amorphous mixed oxide of indium, gallium and zinc in the atomic proportions 10:1:1, O atom (bonded to 4 In; 3.55 Å from the defect) at an O vacancy holding two H (charge 0; as two H on metals; the missing O was bonded to 2 In and 1 Ga; nearest metals In at 1.8 Å, In at 2.1 Å, Ga at 2.9 Å, In at 3.2 Å and In at 3.5 Å); r2SCAN meta-GGA (remark: such values missed their lab check; a learned potential made the glass; the sign means little, as η is near 1); NQCC C_Q for ¹⁷O 1.26 MHz; η (EFG) 0.90
decomposition of adsorbed RhH(CO)$_4$ to adsorbed RhH(CO)$_3$ and adsorbed CO on Rh(111) with 7.9 preadsorbed O atoms per nm², supercell area of 1.01 nm²; rev-vdW-DF2 (remark: this method missed its lab check on clean surfaces' barriers; the layer rearranges into a higher form than its reference, and a lower one may exist; the search may have missed a lower arrangement of the layer; no saddle, and the path may rise further); top of the proposed energy profile, with the gas-phase reactant as the zero of energy -1.49 eV
Ar solute at the Σ3 (111)[1-10] STGB in fcc Cu, solute in place of a boundary-plane Cu atom, 1 per 0.66 nm²; r2SCAN meta-GGA (remark: this method missed its lab check); dopant or impurity segregation energy, bulk Cu substitutional site as zero (negative if trapped) 0.06 eV
α-gallium nitride, $\mathrm{F_{i}}$–$\mathrm{Mg_{Ga}}$ center, charge 0, atom: N with 1 F at 1.51 Å and 3 Ga at 1.96 to 2.01 Å, 1.5 Å from the defect; r2SCAN meta-GGA; ground-state Bader charge of N -0.81 e; Bader charge difference Δq of N (defective minus pristine crystal) 0.80 e
grain-boundary diffusion of B along the (11-21)[1-100] symmetric tilt boundary of hcp Ru; DFT (PBEsol) (remark: the same calculation in r2SCAN missed its lab check); segregation energy referenced to the solute's lowest-energy site in bulk Ru (negative values favor segregation) -0.35 eV
monoclinic P21/c HfO$_2$ co-doped with Sc (6.25%) and Mo (3.12%) on the cation sublattice, no applied stress, one SQS realization with cell contents Hf$_{29}$Sc$_2$MoO$_{64}$; r2SCAN meta-GGA (remark: not checked against measurements); minimum pseudocubic lattice parameter 5.106 Å; intermediate pseudocubic lattice constant 5.173 Å; longest pseudocubic lattice constant 5.292 Å
Mg and W co-doped wurtzite GaN (37.5% and 12.5% of cation sites, respectively), unstressed, one Ga$_{24}$Mg$_{18}$W$_6$N$_{48}$ SQS, +P to −P along the lowest unconstrained path located, 48 f.u. switched; HSE06 on r2SCAN+rVV10 geometries (remark: not checked against measurements); switching barrier E$_b$ 58.9 meV per formula unit
amorphous In-Zn-O with In:Zn = 1:2, O atom (neighbours Zn at 1.98 Å (which has 4 O), Zn at 2.03 Å (4 O), In at 2.20 Å (5 O), In at 2.24 Å (6 O)), sample 6, generated by quenching, no defect introduced, smeared by 1 eV, energy axis anchored to the peak position measured for ZnO; r2SCAN with a full core hole (remark: not checked against measurements; a learned potential made the glass); X-ray absorption cross-section σ at O K-edge peak 1 of 2 1.17 Mb; X-ray absorption cross-section σ at the 2nd of 2 O K-edge peaks 0.39 Mb
(101) surface of α-cristobalite SiO$_2$ with 4.9 Q³ silanols/nm², band of the O-H stretch of hydrogen-bonded OH bonded to Ge (the higher in wavenumber of 2 such; one mode per cell) at the reacting site before the step Ge-O-H* + HfCl4 → Ge-O-HfCl3* + HCl (earlier: GeCl4 binds at O-H and loses Cl as HCl, then H2O replaces the grafted group's Cl with OH, releasing HCl (three times)), 1.6 nm² surface cell; DFT (PBEsol); avg. bond length (stretching bonds) 0.996 Å
monoclinic ZrO2 (P21/c), Ga on Zr's site, charge +1, spin 1, about C1 symmetry, nucleus: O with 1 Ga at 1.98 Å and 3 Zr at 2.24 to 2.41 Å, 2.86 Å from the atom with the most spin; HSE06 hybrid DFT (remark: a lower, rearranged state exists); ¹⁷O principal hyperfine coupling constant (smallest in magnitude) -0.18 MHz; intermediate-magnitude principal value of the ¹⁷O hyperfine tensor 1.65 MHz; ¹⁷O A-tensor eigenvalue of largest magnitude -11.8 MHz; core-polarisation term of the isotropic ¹⁷O HFCC 3.99 MHz
cubic indium phosphide (F-43m, No. 216), $\mathrm{Cl_{P}}$ center, neutral, Cl relaxed off-center, resembling a vacancy-interstitial pair; r2SCAN + T-matrix and Boltzmann transport (remark: this method missed its lab check; rough, as an atom is too loosely held to be harmonic); lattice heat conductivity for 1 × 10¹⁷ defects per cubic centimetre at 300 K 62.5 W/mK; lattice component of the thermal conductivity at 300 K with 1 × 10¹⁸ defects per cm³ 53.3 W/mK; κ$_{lat}$(300 K) at a defect concentration of 1×10¹⁹ cm⁻³ 32.7 W/mK; κ$_{ph}$ (T = 300 K, N$_{def}$ = 1 × 10²⁰ cm⁻³) 13.6 W/mK
(0001) surface of β-Si$_3$N$_4$ terminated by OH (6.0 nm⁻²) and NH (6.0 nm⁻²), etch step (*N)2(*NH)SiF + HF(g) + NH3(g) → (*N)(*NH)SiF2 + *NH + NH3(g) (HF breaking the Si-N back bond (to *N), with NH3 as the proton's relay), cell area 1.50 nm²; HSE06-D3(BJ)//r2SCAN+rVV10 (remark: not checked against measurements; a proton is already shared or passed in the adsorbed state; the surface is metastable, as it has a lower form); E(slab with both reactants co-adsorbed) − E(slab) − ΣE(isolated molecules) -1.36 eV